First-principles data

With r²SCAN+rVV10 with HSE06 band edges, we obtain for P4/nmm ZrSiSe(001) on I4/mmm Ba2HfS4(001) (remark: this method failed a lab check: a barrier's change between two metals on one substrate) an n-type Schottky barrier height of 0.944 eV and a p-type Schottky barrier height of 0.678 eV.
Calculations on monoclinic Ga2O3 with HSE06 yield a calculated E_g (direct) of 4.20 eV and a calculated band gap with SOC of 4.18 eV. When it is measured, the smallest direct gap is 4.9 eV (β, ARPES) and the band gap is 4.8 eV.
Calculations on BaZrN2 (001) [P4/nmm] deposited on ZrO2 (001) [P42/nmc] with r²SCAN+rVV10 with HSE06 band edges yield a ΔE_v (film relative to the substrate) of 4.82 eV and a ΔE_c (film relative to the substrate) of 1.11 eV.
With r²SCAN, we obtain for 2H-CuScO2 in P63/mmc a magnetic moment of 0.00 μB per atom.
Calculations on P21/m Nb2Se3(10-1) on R-3c Al2O3(01-12) with r²SCAN+rVV10 yield a shortest interatomic distance across the interface of 2.81 angstrom and an interfacial dipole shift of -0.0904 eV.
With r²SCAN+rVV10, we obtain for R-3m Bi3Se4(0001) on Im-3m Ta(110), fit 2 a work per unit area to separate the interface into two free surfaces of 3.30 J/m², a shortest interatomic distance across the interface of 2.54 angstrom and a contact potential difference of -0.136 eV.
Calculations on C2/m NbAs2(20-1) on Pm-3m MgAg(110) with r²SCAN+rVV10 yield a work per unit area to separate the interface into two free surfaces of 1.89 J/m², a shortest interatomic distance across the interface of 2.56 angstrom and a contact potential difference of 1.00 eV.
With HSE06 + SOC, we obtain for the InAlP (In content 87.5%)–InGaP (In content 93.75%) heterointerface, coherently strained to (001)-oriented InP a ΔE_c (second layer relative to the first layer) of -0.170 eV, a ΔE_v (first layer relative to the second layer) of -0.0379 eV, a calculated band gap E_g of the first layer of 1.57 eV and a calculated band gap E_g of the second layer of 1.36 eV.
Calculations on a (021) slab of Ti3SnO8 in P2, no. 3 with r²SCAN yield a surface energy per unit area of 1.29 J/m².
Calculations on RhTa on a SiO2 substrate with r²SCAN (remark: a learned potential made the glass) yield a Φ_m,eff of 4.21 eV, an electrode work function (WF) after interface cleavage of 4.26 eV and a work per unit area to separate the interface without relaxation of 1.35 J/m².
With r²SCAN+rVV10 with HSE06 band edges, we obtain for F-43m CdTe(111)B on R-3m B6O(0001) a ΔE_v (film relative to the substrate) of 2.17 eV and a ΔE_c (film relative to the substrate) of 0.659 eV.
With r²SCAN+rVV10, we obtain for Hg2GeSe4 (001) [I-4] covered by Pt (110) [Fm-3m], fit 2 (remark: this method failed a lab check: work of separation) a work per unit area to separate the interface into two free surfaces of 1.89 J/m².
With r²SCAN+rVV10 with HSE06 band edges, we obtain for TlBr (110) [Pm-3m] deposited on ZnSe (110) [F-43m] a ΔE_v (film relative to the substrate) of -0.846 eV and a ΔE_c (film relative to the substrate) of -1.34 eV.
Calculations on WAl in P4/nmm, no. 129 with r²SCAN yield a calculated density of 11.46 g/cm3, a signed distance to the hull of all other phases (positive above) of 259 meV atom⁻¹, a cohesion energy of 5.66 eV per atom and an electronic DOS g(E_F) of 0.55 per eV per atom.
With r²SCAN+rVV10, we obtain for GaBO3 (10-11) [R-3c] covered by Ca3PN (100) [Pm-3m] a work per unit area to separate the interface into two free surfaces of 1.93 J/m², a shortest interatomic distance across the interface of 2.02 angstrom and an interfacial dipole shift of -1.96 eV.
With r²SCAN+rVV10, we obtain for P63/mmc Er(0001) on P-4m2 CdZnTe2(112) [zincblende (110)], fit 3 a shortest interatomic distance across the interface of 2.92 angstrom and an interfacial dipole shift of -0.873 eV.
Calculations on 4H SiC (10-10) covered by K3Sb (0001) [P63/mmc], fit 3 with r²SCAN+rVV10 yield a work per unit area to separate the interface into two free surfaces of 1.17 J/m², a shortest interatomic distance across the interface of 2.77 angstrom and an interfacial dipole shift of -3.98 eV.
Calculations on W3Re on an Al2O3 substrate with r²SCAN with HSE06 band edges (remark: a learned potential made the glass; doubtful) yield a p-type Schottky barrier height of 4.21 eV.
Calculations on Fm-3m Li2O(111) on P63mc ZnO(0001)A with r²SCAN+rVV10 yield a work per unit area to separate the interface into two free surfaces of 1.94 J/m², a shortest interatomic distance across the interface of 1.87 angstrom and an interfacial dipole shift of -1.89 eV.
Calculations on P4bm Ba2TiSi2O8(110) on Pmc21 ScAlN2(100) [wurtzite (11-20)] with r²SCAN+rVV10 with HSE06 band edges yield a ΔE_v (film relative to the substrate) of -2.49 eV and a ΔE_c (film relative to the substrate) of -0.836 eV.
Calculations on Pnma SrNbO3(010) on Fm-3m MgO(100) with r²SCAN+rVV10 with HSE06 band edges (remark: this method failed a lab check: a barrier's change between two metals on one substrate) yield an n-type Schottky barrier height of 2.59 eV and a p-type Schottky barrier height of 4.10 eV.
With r²SCAN with hybrid band edges, we obtain for the Al0.6Hf0.4O1.03N0.44/4H-SiC insulator-semiconductor interface (remark: a learned potential made the glass) a ΔE_v (semiconductor relative to the insulator) of 1.25 eV.
Calculations on YCuS2 (100) [Pnma] deposited on TiPtSn (100) [F-43m] with r²SCAN+rVV10 with HSE06 band edges yield a ΔE_v (film relative to the substrate) of -1.05 eV and a ΔE_c (film relative to the substrate) of 0.398 eV.
With r²SCAN+rVV10 with HSE06 band edges, we obtain for La2O2Te (103) [I4/mmm] deposited on GaSb (110) [F-43m] a ΔE_v (film relative to the substrate) of -1.15 eV and a ΔE_c (film relative to the substrate) of 0.853 eV.